r²SCAN+D3(BJ)+SOC run on KLi2AcBi2 intermetallic (P-3m1), substitutional zinc impurity at the lithium site (Zn_Li), 1 in every 8 substituted finished: substitution energy = 1.29 eV
PET-MAD-S 1.6 (machine-learned potential) run on La2Rh4Ge3Si (P-4m2), Au substituting for Rh (site 1 of 3), 1 in 16 finished: substitution energy = 1.09 eV
r²SCAN run on Sc3Ru2Co (C2/m), Mo substituting for Ru, 1 in 8 finished: substitution energy = 2.26 eV
HSE run on Ti2MnIn intermetallic (P4/mmm), substitutional zinc impurity at the indium site (Zn_In), 1 in every 8 substituted (remark: doubtful: it includes the strain energy of another functional's geometry) finished: substitution energy = -0.20 eV
SCAN+rVV10 run on Co3Si7 (Im-3m), Ge substituting for Si (4-fold site), 1 in 28 (remark: doubtful: it includes the strain energy of another functional's geometry) finished: substitution energy = 0.28 eV
r²SCAN run on strontium iridium phosphide (SrIr2P2) (P32), substitutional nickel impurity at the iridium site (Ni_Ir) (site 2 of 2), 1 in every 18 substituted finished: substitution energy = 0.74 eV
vdW-DF3-opt1 run on SnGe5 (P21), Sb substituting for Ge (site 5 of 5), 1 in 20 (remark: doubtful: it includes the strain energy of another functional's geometry) finished: substitution energy = 0.23 eV
HSE run on SrLaAs2O8 (I-4), substitutional silicon impurity at the arsenic site (Si_As) (site 1 of 2), 1 in every 4 substituted (remark: doubtful: it includes the strain energy of another functional's geometry) finished: substitution energy = -1.55 eV
PET-OMat-S (machine-learned potential) run on Au4InSn5 intermetallic (C2/m), substitutional lithium impurity at the gold site (Li_Au) (next to 2 In and 4 Sn), 1 in every 20 substituted finished: substitution energy = 0.11 eV
SevenNet-l3i5 (machine-learned potential) run on Sc10Ge4N3 (I4/mmm), substitutional sulfur impurity at the nitrogen site (S_N) (site 1 of 2), 1 in every 6 substituted finished: substitution energy = 1.96 eV
PET-OMat-S (machine-learned potential) run on RhNiCu6 (P4/mmm), Ag substituting for Cu (next to 8 Cu and 4 Rh), 1 in 24 finished: substitution energy = 0.62 eV
BEEF-vdW run on calcium zinc silicide (CaZnSi) (P63/mmc), substitutional copper impurity at the zinc site (Cu_Zn), 1 in every 8 substituted finished: substitution energy = 0.02 eV
GGA-PBEsol run on praseodymium palladium sulfide (PrPd3S4) (Pm-3n), substitutional yttrium impurity at the praseodymium site (Y_Pr), 1 in every 4 substituted (remark: doubtful) finished: substitution energy = 0.27 eV
r²SCAN run on two-layer pseudowollastonite (CaSiO3) (C2/c), Zn substituting for Si (site 2 of 2), 1 in 6 finished: substitution energy = 8.85 eV
r²SCAN run on SnGe3O8 (C2/m), substitutional vanadium impurity at the germanium site (site 2 of 2), 1 in every 9 substituted finished: substitution energy = -2.39 eV
rVV10 run on Sn3Ge2S2Se8 (P-3m1), P substituting for S, 1 in 6 finished: substitution energy = 1.66 eV